{"formula": "InGa4Sb5", "sg": "I-4", "xc": "HSE", "V/N [A^3/atom]": 30.1}
{"formula": "Zr2TiSe3Te3", "sg": "Cm", "case": "2D sheet, layer number N = 1", "xc": "r²SCAN+D3(BJ)", "ΔE_f [eV atom⁻¹]": -1.12}
{"formula": "(100)-oriented Mg2Rh2Si surface", "sg": "P4/mbm", "case": "film thickness 12.1 Å", "xc": "r²SCAN+SOC", "remark": "doubtful: it includes the strain energy of another functional's geometry", "specific surface energy [J m⁻²]": 1.95}
{"formula": "Cs2PoAt6", "sg": "Fm-3m", "case": "substitutional aluminum on the polonium site (Al_Po), 1-in-4 replacement", "xc": "LDA", "ΔE_sub [eV]": -0.91}
{"formula": "Mg2Si", "sg": "Fm-3m", "case": "Cr substituting for Mg, 1 in 32", "xc": "r²SCAN+rVV10", "remark": "doubtful: it includes the strain energy of another functional's geometry", "ΔE_sub [eV]": 1.16}
{"formula": "Mg8Au3Bi2", "sg": "Cmmm", "xc": "mBEEF", "electronic DOS in a window of about ±0.4 eV centered on the Fermi energy [states/eV per atom]": 0.274}
{"formula": "La5Ir2Sb", "sg": "Fmmm", "case": "neutral vacant antimony site (Va_Sb), 32 atoms per supercell, pure elements as reference", "xc": "PET-MAD-S 1.6 (machine-learned potential)", "E_f [eV]": 3.41}
{"formula": "Ba3Sr4O7", "sg": "Immm", "case": "substitutional lead on the strontium site (Pb_Sr) (site 2 of 2), 1-in-8 replacement", "xc": "r²SCAN+SOC", "ΔE_sub [eV]": 3.76}
{"formula": "Ti8C5", "sg": "R-3m", "case": "substitutional iridium on the titanium site (Ir_Ti) (3-fold site), 1-in-16 replacement", "xc": "r²SCAN+SOC", "electronic DOS in a window of about ±0.4 eV centered on the Fermi energy [states/eV per atom]": 0.490}
{"formula": "Nb2W2S5Te3", "sg": "P3m1", "xc": "rVV10", "electronic DOS in a window of about ±0.4 eV centered on the Fermi energy [states/eV per atom]": 0.511}
{"formula": "Te4O9", "sg": "R-3", "xc": "PBE0", "calculated widest gap in the density of states around E_F [eV]": 4.278, "calculated electronic gap between occupied and empty levels [eV]": 4.278}
{"formula": "YScIr", "sg": "P31m", "case": "substitutional lanthanum on the yttrium site (La_Y), 1-in-9 replacement", "xc": "r²SCAN+SOC", "electronic DOS in a window of about ±0.4 eV centered on the Fermi energy [states/eV per atom]": 0.892}
{"formula": "In6AsP5", "sg": "P31m", "xc": "GFN1-xTB (tight binding)", "longitudinal wave velocity of the polycrystalline aggregate [km s⁻¹]": 4.496, "polycrystalline transverse sound velocity [km s⁻¹]": 2.202, "Debye temperature from elastic constants [K]": 245.9}
{"formula": "InGa5P2As4", "sg": "Pmm2", "case": "substitutional tin on the gallium site (Sn_Ga) (site 1 of 5), 1-in-10 replacement", "xc": "optB88-vdW", "remark": "doubtful: it includes the strain energy of another functional's geometry", "ΔE_sub [eV]": 1.40}
{"formula": "NbPdGe", "sg": "P-62m", "case": "neutral Nb vacancy, 27-atom cell", "xc": "GGA-PBEsol", "electronic DOS in a window of about ±0.4 eV centered on the Fermi energy [states/eV per atom]": 0.636}
{"formula": "HfTiSSe3", "sg": "Pm", "case": "2D sheet, layer number N = 1", "xc": "r²SCAN", "ionisation energy [eV]": 5.67}
{"formula": "Z-phase NbCrN", "case": "substitutional boron on the nitrogen site (B_N), 1-in-8 replacement", "xc": "r²SCAN", "ΔE_sub [eV]": 2.26}
{"formula": "AcOH", "sg": "F-43m", "xc": "HSE", "V/N [A^3/atom]": 16.9}
{"formula": "Cu4Al4Te3SeS4", "sg": "P1", "xc": "r²SCAN", "ΔE_f [eV atom⁻¹]": -0.70}
{"formula": "ZrNbRu2", "sg": "P4/mmm", "case": "neutral ruthenium antisite on the zirconium site (Ru_Zr), 32-site supercell", "xc": "r²SCAN", "electronic DOS in a window of about ±0.4 eV centered on the Fermi energy [states/eV per atom]": 0.650}
{"formula": "Ag2ZnAsS4", "sg": "I-4", "case": "substitutional selenium on the arsenic site (Se_As), 1-in-4 replacement", "xc": "MACE-MPA-0 (machine-learned potential)", "ΔE_sub [eV]": 1.22}
{"formula": "K2NbSnO6", "sg": "Fm-3m", "case": "Ta substituting for Nb, 1 in 4", "xc": "HSE", "remark": "doubtful: it includes the strain energy of another functional's geometry", "ΔE_sub [eV]": -0.75}
{"formula": "MgWPt2", "sg": "P4/mmm", "case": "neutral vacant platinum site (Va_Pt), 32-site supercell", "xc": "r²SCAN", "average outward displacement of the defect's nearest neighbors [Å]": -0.042, "largest displacement magnitude among host-lattice atoms [Å]": 0.097}
{"formula": "LuPtAl", "sg": "Pnma", "case": "(010) surface, 8.7 Å film", "xc": "GGA-PBEsol", "specific surface energy [J m⁻²]": 1.72}